Simulation summary

* cubic ordered Ba0.125Sr0.875TiO3 [Pm-3m]: HSE06 theoretical band gap 3.3 eV
* monoclinic ordered ZnSnAs0.5P1.5 [C2]: evGW0 theoretical band gap 1.5 eV
* orthorhombic Ca3AsN [Pnma]: HSE06 theoretical band gap 1.7 eV
* alumotantite (aluminum orthotantalate): r2SCAN theoretical band gap 3.9 eV
* Hf2S [P63/mmc]: r2SCAN theoretical band gap 0.0 eV
* monoclinic Pd6Cu3Sn [P2_1/m]: r2SCAN theoretical band gap 0.0 eV
* tetragonal Ba2CuScO4 [P4/mmm]: HSE06 theoretical band gap 3.5 eV
* tetragonal Y4In2O [I4/mmm]: r2SCAN theoretical band gap 0.0 eV
* Ga3AlN4 [Pm]: HSE06 theoretical band gap 3.8 eV [experimental value: Al0.25Ga0.75N (alloy): optical gap = 4.2 eV (film, nanostructure, 10 K, approximate absorption edge, waveguide layer in GaN quantum dot heterostructure, photoluminescence excitation)]
* calcite-type aluminium orthoborate: an optimally tuned hybrid theoretical band gap 9.8 eV
* monoclinic Cs2Mg3H8 [C2/m]: HSE06 theoretical band gap 3.8 eV
* orthorhombic Ti4ZnN2 [Cmcm]: r2SCAN theoretical band gap 0.0 eV
* CaMg5Bi4 [P-3m1]: HSE06 (remark: without spin-orbit coupling) theoretical band gap 0.5 eV
* tetragonal La2AlSb4 [P-4m2]: r²SCAN+rVV10 theoretical band gap 0.0 eV
* La2Au2Ge3 [Cmcm]: r2SCAN theoretical band gap 0.0 eV
* pyrochlore La2Hf2O7 [Fd-3m]: HSE06 theoretical band gap 6.0 eV [experimental value: La2Hf2O7 (pyrochlore, Fd-3m): optical gap = 5.55 eV (film, indirect, annealed at 950 C, transmittance Tauc plot)]